DFT results

- a-InGaZnO (In:Ga:Zn = 5:1:3), In atom (bonded to 6 O; 3.30 Å from the defect) at an O vacancy holding one H (charge +1; as H on metal; the missing O was bonded to 3 In and 1 Zn; nearest metals Zn at 1.6 Å, In at 2.1 Å, In at 2.6 Å, Zn at 3.0 Å and In at 3.0 Å): HSE06 on r2SCAN geometries (remark: such values missed their lab check, which had only other elements; a learned potential made the glass) ¹¹⁵In quadrupolar coupling constant C_Q -104 MHz
- amorphous In-Ga-Zn oxide (In:Ga:Zn = 1:3:2), In atom (bonded to 5 O; 3.91 Å from the defect) at an O vacancy (charge 0; the missing O was bonded to 2 In, 1 Ga and 1 Zn; nearest metals In at 1.4 Å, Ga at 1.6 Å, In at 2.5 Å, Zn at 2.6 Å and Ga at 3.7 Å): HSE06 on r2SCAN geometries (remark: such values missed their lab check, which had only other elements; a learned potential made the glass; the sign means little, as η is near 1) ¹¹⁵In quadrupolar coupling constant C_Q 277 MHz
- glassy InGaZnO4, In atom (bonded to 4 O; 3.64 Å from the defect) at interstitial H (charge +1; as a hydroxyl; nearest metals Zn at 2.5 Å, Ga at 2.5 Å, In at 2.6 Å, In at 3.4 Å and In at 3.4 Å): LAK on r2SCAN geometries (remark: such values missed their lab check, which had only other elements; a learned potential made the glass) ¹¹⁵In quadrupolar coupling constant C_Q 191 MHz
- glassy In2O3, In atom (bonded to 5 O; 3.68 Å from the defect) at interstitial H (charge +1; as a hydroxyl; nearest metals In at 2.7 Å, In at 2.8 Å, In at 3.1 Å, In at 3.2 Å and In at 3.2 Å): LAK on r2SCAN geometries (remark: such values missed their lab check, which had only other elements; a learned potential made the glass; includes a lasting rearrangement of the glass) ¹¹⁵In quadrupolar coupling constant C_Q -196 MHz
- amorphous In-Zn oxide (In:Zn = 2:1), In atom (bonded to 6 O; 2.82 Å from the defect) at an O vacancy holding two H (charge +2; as one H on metal and a hydroxyl; the missing O was bonded to 4 In; nearest metals In at 2.1 Å, In at 2.2 Å, In at 2.7 Å, In at 3.1 Å and In at 3.5 Å): HSE06 on r2SCAN geometries (remark: such values missed their lab check, which had only other elements; a learned potential made the glass) ¹¹⁵In quadrupolar coupling constant C_Q -160 MHz
- amorphous In-Ga-Zn oxide (In:Ga:Zn = 2:1:1), In atom (bonded to 6 O; 3.12 Å from the defect) at interstitial H (charge -1; as a hydroxyl; nearest metals In at 2.8 Å, In at 2.8 Å, In at 2.9 Å, In at 3.0 Å and In at 3.1 Å): HSE06 on r2SCAN geometries (remark: such values missed their lab check, which had only other elements; a learned potential made the glass; it may ionize in a larger cell; metals trap two of the electrons, and in HSE06 such forms are almost never as stable as charge +1; includes a lasting rearrangement of the glass) ¹¹⁵In quadrupolar coupling constant C_Q 362 MHz
- amorphous ternary oxide containing indium and gallium in a mole ratio of 1 to 2, In atom (bonded to 5 O; to 6 O without the defect; 2.22 Å from the defect) at an O vacancy (charge 0; the missing O was bonded to 1 In and 2 Ga; nearest metals Ga at 1.6 Å, Ga at 1.7 Å, In at 2.2 Å, In at 3.3 Å and Ga at 3.5 Å): LAK on r2SCAN geometries (remark: such values missed their lab check, which had only other elements; a learned potential made the glass) ¹¹⁵In quadrupolar coupling constant C_Q 291 MHz
- a-InGaZnO (In:Ga:Zn = 10:1:1), In atom (bonded to 6 O at 2.09 to 2.47 Å), non-defective cell, melt-quench realization 2: r2SCAN with semicore states (remark: such values missed their lab check, which had only other elements; a learned potential made the glass) ¹¹⁵In quadrupolar coupling constant C_Q -188 MHz